Na4Cd2CS2 [P4/mmm], on the lattice of Na4Mg2CS2 by DFT (LDA) => near-Fermi-level density of states (DOS, window half-width ≈ 0.2 eV) 0.376 states/eV per atom
yttrium lutetium oxide YLuO$_{3}$ [R32] by r²SCANh => calculated band-gap energy 5.7 eV
zinc-blende InP [F$\bar{4}$3m], +0.75% uniaxial strain along [110] by RPBE => calculated band-gap energy 0.6 eV; vs experimental value: unstrained InP (F-43m): band gap 1.41 eV
Cd2CrO4 [I4/mmm], at 5 GPa by DFT-PBE => (V − V$_{0}$)/V$_{0}$ -2.977 %
strontium europium oxide SrEu$_{3}$O$_{4}$ [Pm$\bar{3}$m], on the lattice of BaEu3O4 by DFT-PBE => mean NN distance 2.606 Å, mean distance between the strontium site and the 6 closest atoms 2.606 Å
palladium silicide Pd$_{2}$Si [Pnma] by DFT-PBEsol => calculated band-gap energy 0.0 eV; vs experimental value: Pd2Si (P-62m): band gap 0 eV (a metal, no gap)
nickel copper antimonide NiCu$_{8}$Sb$_{3}$ [I$\bar{4}$m2] by DFT-PBE => mean atomic volume 15 A^3/atom
Cd$_{3}$BiNAs$_{2}$ [P$\bar{6}$m2] by DFT-r2SCAN => density 6.357 g/cc, mean NN distance 2.468 Å, lattice constant a 4.399 Å, unit-cell parameter c 11.07 Å, mean distance between the nitrogen site and the 5 closest atoms 2.488 Å